Computed values

| Compound | Symmetry | Method | Result |
|---|---|---|---|
| ammonia gallane | R3m | a learned potential, harmonic, on a structure that the potential relaxed and DFT didn't | minimum optical mode frequency at Γ from a machine-learning force field (MLFF, imaginary modes negative) 165 cm^-1; ω_max(Γ) (MLIP, no LO-TO splitting) 3520 cm^-1; lowest phonon frequency at cell-doubling wavevectors from a machine-learning potential (negative if imaginary) 46 cm^-1; frequency of the most unstable phonon mode with a machine-learned interatomic potential (negative, or 0 if all modes are stable) 0 cm^-1; maximum phonon frequency (machine-learning potential) 3525 cm^-1; MLIP-predicted mean phonon wavenumber 1129 cm^-1 |
| LiGa2F5 | C2 | r²SCAN | ΔHf -2.66 eV atom⁻¹ |